* amorphous In-Ga oxide (In:Ga = 1:1), O atom (bonded to 2 In and 1 Ga at 1.81 to 2.13 Å), defect-free, quenched sample 2: HSE06 on r²SCAN geometries (remark: such values missed their lab check; a learned potential made the glass) C_Q(¹⁷O) 5.45 MHz
* Si–O bond cleavage in the silicon oxynitride cluster model SiF₃-OSi(NH₂)₃ by HF₂⁻ in aqueous solution, associative pathway, second alternative to the lowest one located, 3 additional explicit waters, etchant concentration 1 mol/L: r²SCAN-D4/SMD//B3LYP-D4 (remark: this method missed its lab check; rough, as a constrained structure stands in for a saddle) maximum Gibbs energy rise from the reactants or any minimum to a later transition state at 25 °C 60.6 kJ/mol
* amorphous multicomponent oxide with In, Ga and Zn cations in a mole ratio of 2:1:3, Ga atom (bonded to 4 O; to 5 O without the defect; 2.43 Å from the defect) at an O vacancy (charge 0; the missing O was bonded to 1 In, 2 Ga and 1 Zn; nearest metals Ga at 1.5 Å, In at 1.9 Å, Zn at 2.0 Å, Ga at 2.4 Å and In at 3.2 Å): r²SCAN (remark: such values missed their lab check; a learned potential made the glass) ⁷¹Ga quadrupole coupling constant (C_Q) -25.8 MHz, quadrupolar asymmetry parameter ηQ 0.32
* CH₃CHO adsorbed on the Cu(111) surface: r²SCAN+rVV10//rev-vdW-DF2 (remark: the same calculation in rev-vdW-DF2 missed its lab check) binding energy to the surface (negative if bound) -0.53 eV, reaction energy to form it from the gases CH₄, H₂O and H₂ 2.34 eV
* the reaction Ni(dmap)2(g) + Si2H6(g) → NiSi2(s) + 2 CH3N(CH3)CH2C(CH3)O(g) + 4 H2(g), dmap: 1-dimethylamino-2-propoxide: ωB97M-V with measured sublimation enthalpies and rev-vdW-DF2's formation energy of the solid (remark: this method missed its lab check) heat of reaction at 298 K (ΔH) -0.88 eV
* gas-phase ion-pair dissociation e⁻ + OsOF₂ → OsOF⁺ + F⁻ + e⁻: ωB97M-V//ωB97X-D3(BJ) (remark: not checked against measurements; a ground state's spin is unsure; spin-contaminated) thermodynamic energy threshold E_thr at 0 K 10.99 eV
* monoclinic ZrO₂(1̄11), hydroxylated (4.5 bridging OH per nm²), reaction O-H* + HfCl4 → O-HfCl3* + HCl, in-plane cell area 1.33 nm², pressure of the gas 10 Pa: transition-state theory on ωB97M-V//r²SCAN+rVV10 (remark: not checked against measurements; with estimated vibrations) Arrhenius desorption energy E_des of the gaseous product, T = 250 °C 0.45 eV, base-10 logarithm of the product desorption rate constant in s⁻¹ at 250 °C 10.8
* Mo4 cluster on Ru(0001), most stable structure that is 3D or stands on the surface: r²SCAN+rVV10 shortest Mo-Mo bond length in the cluster 2.38 angstrom, minimum distance to surface Ru atoms 2.45 angstrom, net Bader charge of the cluster 1.32 e, total Hirshfeld spin moment of the cluster 0.0 Bohr magnetons, adhesion energy of the cluster to the support, without cluster relaxation energy (positive = attractive) 13.52 eV
* Ge–H bond cleavage by F⁻ in the germanium cluster model Ge(GeH₃)F₂–H in aqueous solution, 3 additional explicit water molecules, 1 M etchant, associative pathway, not the lowest path found: LC-ωPBE-D3(BJ)/SMD//B3LYP-D4 (remark: this method missed its lab check; rough, as a constrained structure stands in for a saddle; ωB97M-V's barriers for Ge and SiGe are far above those from measured etch rates) maximum Gibbs energy rise from the reactants or any minimum to a later transition state at 25 °C 150.7 kJ/mol
* wz-Al₀.₇₅Sc₀.₂₅N with a cation-site Lu concentration of 2.08%, zero pressure, single Al₃₅Sc₁₂LuN₄₈ SQS realization, uniform (no nucleation or domain walls) switching through the layered hexagonal structure: r²SCAN+rVV10 mean anion displacement relative to the cations 1.095 angstrom, average dynamical charge per anion along the switching path -3.00 e
* model SiOCH: methylated a-SiO₂, 2.8 Si-CH₃ nm⁻², 1.4 OH nm⁻², reaction O-H* + Ru(dmpd)2 → O-Ru(dmpd)* + Hdmpd (Ru(dmpd)2 = bis(2,4-dimethylpentadienyl)ruthenium) at a full inhibitor layer of bis(dimethylamino)dimethylsilane (bound by SiMe2(NMe2)2 + H* → SiC4H12N* + C2H7N; 0.7 per nm²), in-plane cell area 1.45 nm², pressure of the gas 10 Pa: transition-state theory on rev-vdW-DF2//r²SCAN+rVV10 (remark: not checked against measurements; a higher saddle may lie on the way; from a constrained structure, not a true saddle; one patch of a glass that a learned potential made; the slab may have a lower form; the true top may be higher; with estimated vibrations) Arrhenius activation energy of the reaction from the adsorbed state at 250 °C 2.88 eV, log10 of the first-order rate constant for reaction of the adsorbed species, in s⁻¹, at 250 °C -13.3, log kb (base 10, backward reaction, s⁻¹) at 250 °C 9.9, log10 γ (γ = reaction probability per collision) at 250 °C -27.1
* PtSrGe (P2₁3, cubic), DFT-r2SCAN optimised crystal structure: HSE06 + Boltzmann transport with a constant mean free path (remark: the same calculation in r2SCAN missed its lab check) effective carrier density derived from the magnitude of the averaged Hall coefficient at 295 K 0.545 ×10²² cm⁻³, μ_Hall/ℓ (T = 295 K, MFP ℓ in nm) 2.74 cm² V⁻¹ s⁻¹
* 4H-carborundum (P6₃mc, hexagonal), point defect W_Si, 4H polytype, charge +1, spin 1/2, on the quasi-cubic site of Si, about Cs symmetry, nucleus: C with 3 Si at 1.89 to 1.91 Å and 1 W at 2.01 Å, 2.01 Å from the atom with the most spin: r²SCAN on HSE06 geometries net spin within the atom's Voronoi cell 0.028 electrons
* bimolecular gas-phase exchange TiBr₄ + SiCl₄ → TiBr₃Cl + SiBrCl₃: CCSD(T)//ωB97X-D3(BJ) (remark: not checked against measurements) H(products) − H(reactants) at 298 K 10.0 kJ/mol
* transition state in the aqueous cleavage of the Mo-O bond of MoO2(OH)-OMoO2OH (a cluster model of MoO3) by acid hydrolysis with H3O⁺, 3 further explicit waters, etchant at 1 mol/L, hydrolysis; at this point: Mo-O breaks: B3LYP-D4/C-PCM Mo(central)–O(leaving) bond length 3.052 angstrom, imaginary frequency magnitude 52 cm^-1
* amorphous multicomponent oxide with In, Ga and Zn cations in a mole ratio of 10:1:1, O atom (bonded to 3 In at 2.03 to 2.12 Å), sample 3, generated by quenching, no defect introduced: LAK on r²SCAN geometries (remark: such values missed their lab check; a learned potential made the glass) C_Q(¹⁷O) -2.71 MHz
* two-atom system of uncharged He and Ti in free space, head-on approach along the lowest potential curve found, at the stated c.m. energy: scalar-relativistic LDA (remark: not checked against measurements) minimum interatomic separation R_min in a collision at 1000 eV 0.2097 angstrom, minimum interatomic separation R_min in a collision at 3000 eV 0.1081 angstrom
* gas-phase reaction Rh(cod)Cp → Rh(cyclo[CH2CH2CHCHCH2CHCHCH]) + CpH, cod: 1,5-cyclooctadiene: r²SCAN+rVV10//PBE0-D3(BJ) (remark: the same calculation in ωB97M-V missed its lab check on main-group barriers; the saddle lies below the separated products) single-step activation enthalpy at 298 K 311.8 kJ/mol
* clean (100) surface of TiN, reaction [C4H7O]* + Ru(tmm)(CO)3 → [C4H7O]Ru(tmm)(CO)2* + CO (Ru(tmm)(CO)3 = tricarbonyl(trimethylenemethane)ruthenium) at a full inhibitor layer of butanal (bound by butanal → C4H7O* + ½ H2; 5.6 per nm²), 1.78 nm² of surface per supercell: r²SCAN+rVV10 (remark: not checked against measurements; the separated products may be too high) reaction energy from the separated reactants to the separated products 2.26 eV
* gas-phase reaction Ga(dmap)3 → Ga(dmap)2 + dmap, dmap: 1-dimethylamino-2-propoxo: a collision-limit estimate on ωB97M-V//PBE0-D3(BJ) (remark: not checked against measurements) upper bound on log10(k∞/s⁻¹) at 200 °C -22.9, upper bound on log10(k∞/s⁻¹) at 300 °C -15.1, upper bound on log10(k∞/s⁻¹) at 400 °C -9.6
* AlN (aluminium nitride) (P6₃mc, hexagonal), substitutional Si on the Al site at a pure-screw threading dislocation (b = c), b = [0001], line direction [0001], lowest-energy core found, one defect every 10.0 Å along the line: HSE06 on r²SCAN geometries (remark: not checked against measurements) most stable charge state at the dislocation core with the Fermi level at mid-gap 1 e, equilibrium charge state q in the bulk for EF = E_VBM + Eg/2 1 e, core-site defect level (+1/-1) above bulk Ev 3.26 eV
* two-atom system of uncharged Si and Os in free space, energies in the center-of-mass system, classical scattering by the repulsive branch of the lowest state identified: scalar-relativistic MP2 (remark: not checked against measurements) momentum-transport cross section for collisions at 100 eV 3.86 Å², momentum-transport cross section for collisions at 300 eV 2.43 Å²
* amorphous In-Ga-Zn oxide (In:Ga:Zn = 3:1:2), O atom (of a hydroxyl; neighbours Zn at 1.94 Å (which has 4 O), In at 2.13 Å (6 O), In at 2.31 Å (5 O); H at 1.046 Å; 1.05 Å from the defect) at interstitial H (charge +1; as a hydroxyl; nearest metals Zn at 2.3 Å, Zn at 2.4 Å, In at 2.6 Å, In at 2.6 Å and In at 2.8 Å): r²SCAN (remark: not checked against measurements; a learned potential made the glass; without the cell's charged background, about 0.2 eV higher per unit of positive charge; with the core hole its sign may differ) initial-state contribution to the O 1s binding energy shift from the average over O atoms in the defect-free film 0.62 eV, O 1s binding energy shift without final-state effects, relative to the same atom in the absence of the defect 1.17 eV
* the first intermediate in the aqueous cleavage of the Si-N bond of Si(NH2)3-N(SiH3)2 (a cluster model of silicon nitride) by NH3, 3 further explicit waters, etchant at 1 mol/L, associative path; at this point: adduct: ωB97M-V/SMD//B3LYP-D4 Si-N WBO (bond to leaving group) 0.60, charge of the central Si in Knizia's intrinsic atomic orbital scheme 1.72 e, net atomic charge of the leaving N from IAO population analysis -1.32 e, Wiberg bond index of the newly formed Si–O bond 0.73